With DFT-HSE06, we obtain for the (010) surface of ZrGe [Cmcm] (15.1 Å film) a density of states within about 0.2 eV of the Fermi level of 0.428 states/eV per atom.
With DFT-PBEsol, we obtain for a neutral Zn-on-Ni antisite defect (Zn_Ni) (11-fold site) in Zn7Ni5Zr [#5] (vs. pure elements, 26 atoms/cell) a defect formation energy of 0.30 eV.
Calculations on LaGeI [#164] with r2SCAN+D3(BJ) yield a volume of 32.5 Å³/atom.
Calculations on the (11-20) surface of CoAuO2 [#166] (slab thickness = 4.3 Å) with DFT-HSE06 yield a calculated band gap of 0.40 eV.
With MACE-MPA-0 (machine-learned potential), we obtain for PtSbSe [P213] an energy of formation of -0.46 eV/atom.
With WC, we obtain for the (1 1 0) surface of ZnO [#87] (slab thickness = 17.4 Å) an electron affinity of 4.51 eV. In the lab, ZnO (P63mc) shows an electron affinity of 4.35 eV (approximate).
With DFT-HSE06, we obtain for the (3 1 1) surface of fcc Ag (slab thickness = 7.3 Å) (remark: doubtful: it includes the strain energy of another functional's geometry) a surface energy of 0.91 J/m2. In the lab, Ag (Fm-3m) shows a mean surface energy of 1.14 J/m² (crystal-vapour).
Calculations on the (1 1 0) surface of SnZn2O4 [#65] (slab thickness = 9.6 Å) with DFT (LDA) yield an electron affinity of 5.46 eV. Measurements on SnZn2O4 (Fd-3m) find an electron affinity of 4.1 eV.